zinc-blende GaSb in F-43m, +1.6% uniaxial strain along [001], other dimensions held | DFT (PBEsol) | mean distance to the nearest neighbour: 2.660 Å | shortest distance from Ga to its first shell of neighbours: 2.660 Å | longest distance from Ga to its first shell of neighbours: 2.660 Å
ordered AlSe₀.₅S₀.₅ in R3m, rhombohedral | PET-OMat-S+D3(BJ) (machine-learned potential) | volume: 23 Å³/atom
WMoSeTe₃ in P3m1, trigonal, sheared by +1.5% between the [11-20] and [1-100] axes | rev-vdW-DF2 | mean distance to the nearest neighbour: 2.669 Å | shortest distance from Mo to its first shell of neighbours: 2.714 Å | longest distance from Mo to its first shell of neighbours: 2.727 Å
B₂NAs in R3m, rhombohedral | DFT (PBEsol) | volume: 10 Å³/atom